GGA-PBEsol run on Ir2Co3Rh in Pmm2, #25 finished: calculated band gap = 0.0 eV
HSE12 run on MgZr2Pt2 in P4/mbm, #127, neutral zirconium monovacancy, 30-atom cell finished: density of states within about 0.4 eV of the Fermi level = 0.530 states/eV per atom
PET-OMat-S (machine-learned potential) run on V6WGe in Pm-3, #200, neutral germanium monovacancy, 32-atom cell, from the pure elements finished: formation energy = 4.5 eV
HSE run on Rh3PtAl4 in P4/mmm, #123, (110)-oriented surface, 10.4 Å film (remark: doubtful: it includes the strain energy of another functional's geometry) finished: surface energy = 1.9 J/m²
LDA run on YSi2TaO8 in I-4m2, #119 finished: mean electron effective mass = 1.85 electron masses
mBJ run on Mg6VZnO8 in P4/mmm, #123, chlorine on the oxygen site (next to 2 Mg, 2 V and 2 Zn), 6.25% Cl (remark: doubtful: the moment doesn't fit the electron count, so bands are partly filled on this k-mesh) finished: net spin moment of the cell = 5.756 μB, largest spin moment on one atom = 2.556 μB
r²SCAN run on Ru4Rh3 in P63/m, #176, neutral antisite rhodium on the ruthenium sublattice (next to 5 Rh and 7 Ru), 28-atom cell finished: density of states within about 0.4 eV of the Fermi level = 1.048 states/eV per atom
WC run on ScNiZn4 in Pmma, Mn substituting for Sc, 1 in 4 (remark: doubtful: it includes the strain energy of another functional's geometry) finished: substitution energy = 2.4 eV